{"compound": "V3Co", "space_group": "Pm-3n", "system": "Ge substituting for V, 1 in 24", "method": "BEEF-vdW", "substitution energy [eV]": -0.14}